According to PET-MAD, monoclinic Pt$_{2}$MoO$_{7}$ (P2$_{1}$/c) (temperature: 1600) has a thermal expansion anisotropy (α$_{max}$ − α$_{min}$ along the cell axes) from 300 K to 1600 K in MD with a universal potential of 1.5 ppm/K.